First-principles data

rVV10 gives ZrScAl6 in Fm-3m, No. 225 an electronic density of states near the Fermi level (within about 0.4 eV) of 0.348 states/eV per atom.

r2SCAN+SOC predicts that a Ti atom occupying a Ta lattice site (site 2 of 4) in Ta7Mo in P2/m, No. 10 (1 out of 28) has an electronic density of states near the Fermi level (within about 0.4 eV) of 1.173 states/eV per atom.

DFT-HSE06 predicts that a Pb atom occupying an In lattice site in Zr3ZnIn2 in P4/mmm, No. 123 (1 out of 18) has an electronic density of states near the Fermi level (within about 0.4 eV) of 0.582 states/eV per atom.

DFT-PBEsol gives a neutral As vacancy (site 4 of 6) in NbMo3As6 in Cm (30-atom cell) an electronic density of states near the Fermi level (within about 0.4 eV) of 0.468 states/eV per atom.

DFT-PBEsol predicts that a neutral La antisite on the Ir site (site 3 of 3) in La2TiIr4P3 in P-4m2, No. 115 (calculated in a cell of 30 atoms) has an electronic density of states near the Fermi level (within about 0.4 eV) of 0.625 states/eV per atom.

rVV10 gives Hf2SnSe6 in C2/m, No. 12 an electronic density of states near the Fermi level (within about 0.4 eV) of 0.198 states/eV per atom.

DFT-PBEsol gives Cu3O in P-31m, No. 162 an electronic density of states near the Fermi level (within about 0.4 eV) of 0.276 states/eV per atom.

DFT-HSE06 gives a Sb atom occupying a Sn lattice site (8-fold site) in La2Rh4AgSn3 in C222, No. 21 (1 out of 9) an electronic density of states near the Fermi level (within about 0.4 eV) of 0.446 states/eV per atom.

DFT-r2SCAN predicts that a neutral Zn-on-Au antisite (next to 1 Zn) in Ba6PtAu2Zn in R3 (30-atom cell) has an electronic density of states near the Fermi level (within about 0.4 eV) of 0.823 states/eV per atom.

DFT-r2SCAN gives LaYSc6 in P-6m2 an electronic density of states near the Fermi level (within about 0.4 eV) of 1.608 states/eV per atom.

DFT-PBEsol gives aluminium diboride in P6/mmm, No. 191 an electronic density of states near the Fermi level (within about 0.4 eV) of 0.110 states/eV per atom.

DFT-PBEsol gives La2CuMn3Ge4 in P-4m2, No. 115 an electronic density of states near the Fermi level (within about 0.4 eV) of 0.642 states/eV per atom, a spin polarisation of the electronic states near the Fermi level of -17.30 % and a largest single-site spin moment (m_max) of 3.160 μ_B.

DFT (LDA) predicts that TaPtSe2Te2 in P-3m1, No. 164 has an electronic density of states near the Fermi level (within about 0.4 eV) of 0.400 states/eV per atom.

DFT-PBEsol predicts that Hg substituting for Au (next to 2 Au, 2 In and 6 Ni) in Ni2Au2In in C2/c (1 in 12) has an electronic density of states near the Fermi level (within about 0.4 eV) of 0.652 states/eV per atom.

DFT-HSE06 gives Mo substituting for Ta (site 2 of 3) in Ta2NbW3 in C2/m (1 in 12) an electronic density of states near the Fermi level (within about 0.4 eV) of 0.581 states/eV per atom.

WC gives a Pb atom occupying a Si lattice site (site 1 of 4) in Si2CGe in Pmc21, No. 26 (1 out of 16) (remark: doubtful: the cell, or its vacuum, may be too small for this result) an electronic density of states near the Fermi level (within about 0.4 eV) of 0.126 states/eV per atom.

DFT (LDA) gives Zr3Fe in P4/mmm, No. 123 an electronic density of states near the Fermi level (within about 0.4 eV) of 1.148 states/eV per atom, a spin polarisation of the electronic states near the Fermi level of -2.83 % and a largest single-site spin moment (m_max) of 0.887 μ_B.

DFT-HSE06 predicts that ScFe4Ga in F-43m has an electronic density of states near the Fermi level (within about 0.4 eV) of 0.372 states/eV per atom, a spin polarisation of the electronic states near the Fermi level of -15.89 % and a largest single-site spin moment (m_max) of 2.982 μ_B.

r2SCAN+rVV10 predicts that Nb7Fe6 in R-3m has an electronic density of states near the Fermi level (within about 0.4 eV) of 0.900 states/eV per atom, a spin polarisation of the electronic states near the Fermi level of 3.81 % and a largest single-site spin moment (m_max) of 2.477 μ_B.

rVV10 predicts that NbVI6 in P-31m (remark: doubtful: the moment doesn't fit the electron count, so bands are partly filled on this k-mesh) has an electronic density of states near the Fermi level (within about 0.4 eV) of 0.678 states/eV per atom, a spin polarisation of the electronic states near the Fermi level of 60.58 % and a largest single-site spin moment (m_max) of 2.207 μ_B.

DFT-PBEsol predicts that a neutral In antisite on the Pu site in PuIn3 in Pm-3m, No. 221 (calculated in a cell of 32 atoms) has an electronic density of states near the Fermi level (within about 0.4 eV) of 1.512 states/eV per atom, a spin polarisation of the electronic states near the Fermi level of 3.45 %, a net spin magnetic moment per cell of 4.908 μ_B and a largest single-site spin moment (m_max) of 5.262 μ_B.

DFT-PBEsol predicts that SrAgVTe3 in P21/m, No. 11 has an electronic density of states near the Fermi level (within about 0.4 eV) of 0.508 states/eV per atom, a spin polarisation of the electronic states near the Fermi level of 86.99 % and a largest single-site spin moment (m_max) of 2.131 μ_B.

r2SCAN+rVV10 gives a Hf atom occupying a Mo lattice site in Ti2MoPd in P4/mmm, No. 123 (1 out of 8) an electronic density of states near the Fermi level (within about 0.4 eV) of 0.713 states/eV per atom.

rVV10 predicts that a Bi atom occupying a Se lattice site (next to 3 Ta) in HfTaS2Se2 in Cm, No. 8 (1 out of 12) has an electronic density of states near the Fermi level (within about 0.4 eV) of 0.378 states/eV per atom.

DFT-PBEsol predicts that Ba2Pt5Ga4 in Fmmm, No. 69 has an electronic density of states near the Fermi level (within about 0.4 eV) of 0.374 states/eV per atom.

MS-PBEl gives ordered Hf0.625Zr0.375C in P3m1, No. 156 an electronic density of states near the Fermi level (within about 0.4 eV) of 0.171 states/eV per atom.

HISS predicts that a neutral vacant B site in ScIr2NiB in P4/mmm, No. 123 (calculated in a cell of 30 atoms) has an electronic density of states near the Fermi level (within about 0.4 eV) of 0.410 states/eV per atom.

vdW-DF2 predicts that Zr4NiPd3Bi4 in Fmm2, No. 42 has an electronic density of states near the Fermi level (within about 0.4 eV) of 0.779 states/eV per atom.

DFT-r2SCAN gives L21 MnCo2Al an electronic density of states near the Fermi level (within about 0.4 eV) of 0.696 states/eV per atom, a spin polarisation of the electronic states near the Fermi level of 33.09 % and a largest single-site spin moment (m_max) of 2.783 μ_B.

DFT-HSE06 predicts that a Ni atom occupying an Au lattice site in Pd2Au2Bi in P4/mbm, No. 127 (1 out of 12) has an electronic density of states near the Fermi level (within about 0.4 eV) of 0.350 states/eV per atom and a spin polarisation of the electronic states near the Fermi level of -1.11 %.

DFT-HSE06 gives Ru substituting for Co (site 2 of 2) in Hf3Zr3Co4Si6 in Amm2 (1 in 12) an electronic density of states near the Fermi level (within about 0.4 eV) of 0.508 states/eV per atom.

DFT-PBEsol predicts that a Ga atom occupying a Co lattice site in FeCoAl2 in P4/mmm, No. 123 (1 out of 8) has an electronic density of states near the Fermi level (within about 0.4 eV) of 0.865 states/eV per atom, a net spin magnetic moment per cell of 0.000 μ_B and a largest single-site spin moment (m_max) of 0.000 μ_B.